Simulation summary

crystal; symmetry; system; theory; result
BMe2(SMe), 200 °C; -; -; B3LYP-D3(BJ) saddle energies with OrbMol vibrations in transition-state theory; log10 of the oxide selectivity 0.47
orthorhombic Pt3ThCa; Cmmm; spin-paired calculation; r2SCAN+rVV10; calculated electronic band gap 0.0 eV